Computed values

Crystal, Space group, Case, Method, Seebeck coefficient at 600 K (doping 1e+18 per cm³) [μV/K], Seebeck coefficient at 600 K (doping 1e+19 per cm³) [μV/K], Seebeck coefficient at 600 K (doping 1e+20 per cm³) [μV/K], Seebeck coefficient at 600 K (doping 1e+21 per cm³) [μV/K]
CaCdPb, P-62m, electrons, HSE06 + spin-orbit coupling, -48, -48, -46, -23